According to DFT-PBEsol, LiBaOH [No. 129] (remark: without LO-TO splitting) has a top zone-centre optical mode of 907 1/cm.